Simulation summary

| formula | system | theory | remark | segregation energy from the same sort of site in bulk RuAl (negative if bound) (most stable site) [eV] |
|---|---|---|---|---|
| Σ3 (112)[1-10] symmetric tilt grain boundary of CsCl-structured RuAl with substitutional Ru on Al sites | solute coverage of 1.15 nm⁻² | RPBE | not checked against measurements | -1.08 |